Calculated properties

DFT (r2SCAN) predicts that tetragonal spinel magnesium manganite has a ρ of 4.33 g cm⁻³, a signed distance to the hull of all other phases (positive above) of -9 meV/atom and a cohesive energy per atom of 5.15 eV/atom.

DFT (r2SCAN) gives BeLi6SiN4 (I-4) a ρ of 2.35 g cm⁻³ and a cohesive energy per atom of 3.95 eV/atom.

HSE06+D3 gives MgBrCl (P21/c) a magnetic moment per atom of 0.00 μ_B/atom.

r2SCAN+rVV10 predicts that AuAgTe4 (P2/c) has a ρ of 7.96 g cm⁻³, a signed distance to the hull of all other phases (positive above) of -20 meV/atom, a cohesive energy per atom of 2.91 eV/atom and a total DOS at the Fermi energy of 0.04 per eV per atom. Experiment gives it a density of 8.16 g/cm³ (sylvanite, from specific gravity).

r2SCAN+rVV10 predicts that BiBeBa2N (P4_2/m) has a magnetic moment per atom of 0.00 μ_B/atom.

r2SCAN+U+rVV10 gives CrICl2 (C2/m) an average volume per atom of 26.4 Å³ per atom.

r2SCAN+rVV10 predicts that Os2SrAs2 (I4/mmm) has a magnetic moment per atom of 0.00 μ_B/atom.

HSE06+D3 predicts that CuKSe (P6_3/mmc) has a theoretical electronic band gap of 1.59 eV.

r2SCAN+rVV10 gives AuAgPt2 (R-3m) a signed distance to the hull of all other phases (positive above) of 20 meV/atom and a total DOS at the Fermi energy of 0.41 per eV per atom.

hybrid DFT (HSE06) gives ScHCl2 (P63/mmc) a theoretical minimum vertical gap between the valence and conduction bands of 4.20 eV.

DFT-PBE gives GaRhTi6 (Pm-3) a ρ of 5.94 g cm⁻³, a cohesive energy per atom of 5.36 eV/atom and a total DOS at the Fermi energy of 1.67 per eV per atom.

DFT (r2SCAN) gives Ni12Ti3Zr (P6_3/mmc) an average volume per atom of 11.7 Å³ per atom.

r2SCAN+rVV10 gives magnesium selenide (MgSe) (I-43m) an average volume per atom of 32.7 Å³ per atom.

r2SCANh gives TaLu2LiO6 (R3) a theoretical minimum vertical gap between the valence and conduction bands of 6.06 eV and a ρ of 8.43 g cm⁻³.

r2SCAN+U, with Eu²⁺ and U = 5 eV predicts that Eu2GeO4 (P2_1) has a lowest empty 4f level in r2SCAN+U of 12.8 eV and a r2SCAN+U energy of the highest occupied 4f state of 2.3 eV.

DFT (r2SCAN) gives cubic lanthanum manganite a highest magnetic moment on any atom of 3.33 Bohr magnetons, a saturation magnetization of 0.79 T, an absolute spin polarisation at the Fermi level of 100 % and an energy advantage of parallel spin alignment over the best alternative arrangement of 27 meV per magnetic atom. Experiment gives LaMnO3 (Pnma) an ordered moment of 3.7 μB (for Mn).